DFT results

tetragonal lead tin sulfide (Pb$_{7}$SnS$_{8}$) (I4/mmm), silver substituting for lead ($\mathrm{Ag_{Pb}}$) (site 1 of 2), 1 in 14
functional: r²SCAN
remark: doubtful
substitution energy: 1.36 eV

chalcopyrite silver gallium telluride, iron substituting for silver ($\mathrm{Fe_{Ag}}$), 1 in 8
functional: r²SCAN
substitution energy: 0.88 eV

cubic Pd-In compound Pd$_{3}$In (Pm$\bar{3}$m), cadmium substituting for palladium ($\mathrm{Cd_{Pd}}$), 1 in 24
functional: optB88-vdW
remark: doubtful: it includes the strain energy of another functional's geometry
substitution energy: -0.43 eV

2H-copper(I) aluminate, titanium substituting for aluminum ($\mathrm{Ti_{Al}}$), 1 in 18
functional: HSE06
substitution energy: 0.67 eV

tetragonal CaB$_{2}$C$_{2}$ (I4/mcm), yttrium substituting for calcium ($\mathrm{Y_{Ca}}$), 1 in 8
functional: LDA
remark: doubtful: it includes the strain energy of another functional's geometry
substitution energy: -0.82 eV

monoclinic Mg-Au-Ga compound Mg$_{2}$AuGa$_{2}$ (C2/m), silver substituting for magnesium ($\mathrm{Ag_{Mg}}$) (9-fold site), 1 in 12
functional: HSE06
remark: doubtful: it includes the strain energy of another functional's geometry
substitution energy: 0.69 eV

Ag2SnSiTe4 (Fmm2), Au substituting for Sn, 1 in 4
functional: MACE-MPA-0 (machine-learned potential)
substitution energy: 0.11 eV

trigonal Co-Ag-Al compound CoAgAl$_{3}$ (P3m1), gallium substituting for aluminum ($\mathrm{Ga_{Al}}$) (8-fold site), 1 in 18
functional: PBEsol
substitution energy: 0.20 eV

Ca4PdN2 (Cmcm), Sr substituting for Ca (4-fold site), 1 in 16
functional: PBEsol
substitution energy: 0.23 eV

tetragonal hafnium zirconium niobium nitride (HfZr$_{2}$NbN$_{4}$) (P4/mmm), titanium substituting for zirconium ($\mathrm{Ti_{Zr}}$), 1 in 8
functional: MACE-MPA-0 (machine-learned potential)
substitution energy: 0.10 eV

AgCuHgSiS4 (I-4), Sb substituting for S, 1 in 16
functional: PET-OMat-S+D3(BJ) (machine-learned potential)
substitution energy: 1.91 eV

MgAl6HfN8 (C2/m), O substituting for N (site 2 of 4), 1 in 16
functional: PBEsol
remark: doubtful
substitution energy: -1.90 eV

HfZrMoN3 (P-6m2), Ti substituting for Zr (site 1 of 2), 1 in 8
functional: PET-MAD-S 1.6 (machine-learned potential)
substitution energy: 0.11 eV

monoclinic Ru-Cu-Al compound Ru$_{5}$CuAl$_{6}$ (C2/m), lead substituting for aluminum ($\mathrm{Pb_{Al}}$) (next to 6 Al, 2 Cu and 6 Ru), 1 in 12
functional: r²SCAN-L
remark: doubtful: it includes the strain energy of another functional's geometry
substitution energy: 3.19 eV

monoclinic Ge$_{2}$BiSb$_{3}$Te$_{8}$ (Cm), mercury substituting for antimony ($\mathrm{Hg_{Sb}}$) (site 2 of 3), 1 in 9
functional: HSE06
remark: doubtful: it includes the strain energy of another functional's geometry
substitution energy: 0.20 eV

monoclinic Co-Pt-Ni compound Co$_{2}$Pt$_{3}$Ni$_{4}$ (C2/m), manganese substituting for platinum ($\mathrm{Mn_{Pt}}$) (next to 3 Co, 7 Ni and 2 Pt), 1 in 12
functional: PBEsol
substitution energy: 0.14 eV

GaLiSi$_{2}$O$_{6}$ clinopyroxene (C2/c), antimony substituting for silicon ($\mathrm{Sb_{Si}}$), 1 in 8
functional: AM05
remark: doubtful: it includes the strain energy of another functional's geometry
substitution energy: 6.46 eV

tetragonal Sc-Zn-Ga compound Sc$_{2}$ZnGa (P4/mmm), aluminum substituting for gallium ($\mathrm{Al_{Ga}}$), 1 in 8
functional: LDA
remark: doubtful: it includes the strain energy of another functional's geometry
substitution energy: 0.41 eV

LiNbO3-type zinc metagermanate (R3c), indium substituting for zinc ($\mathrm{In_{Zn}}$), 1 in 8
functional: r²SCAN
remark: doubtful
substitution energy: 1.56 eV

Fe2Co2PtNi7 (P4/mmm), Ag substituting for Pt, 1 in 4
functional: r²SCAN
substitution energy: 1.10 eV

orthorhombic Sc-Co-Au compound Sc$_{5}$Co$_{2}$Au (Fmmm), copper substituting for gold ($\mathrm{Cu_{Au}}$), 1 in 4
functional: optPBE-vdW
remark: doubtful: it includes the strain energy of another functional's geometry
substitution energy: 1.46 eV

triclinic Ge$_{4}$C (P$\bar{1}$), indium substituting for germanium ($\mathrm{In_{Ge}}$) (site 4 of 4), 1 in 24
functional: r²SCAN+D3(BJ)
substitution energy: 1.05 eV

fluorite-type PtAl2 (Fm-3m, #225), Bi substitutional on Al, 1/16 substitution
functional: HSE06
remark: doubtful: it includes the strain energy of another functional's geometry
substitution energy: 1.77 eV

tetragonal hafnium niobium titanium carbide (HfNbTi$_{3}$C$_{5}$) (I4mm), zirconium substituting for hafnium ($\mathrm{Zr_{Hf}}$), 1 in 5
functional: HSE06
remark: doubtful: it includes the strain energy of another functional's geometry
substitution energy: 0.22 eV